Calculated properties

Within HSE06-D3(BJ)//r2SCAN+rVV10, the etch step (*O)2SiF2 + HF(g) + HF(g) → (*O)SiF3 + *OH + HF(g) (HF breaking the Si-O back bond, with a second HF as the proton's relay; once the site has reacted with 1 HF) on α-quartz SiO2 (10-10) slab, vicinal silanol coverage 7.6 nm⁻² (1.31 nm² cell) (remark: not checked against measurements; a better way to the gas may need less) is found to have a desorption energy of the gaseous product of 0.23 eV.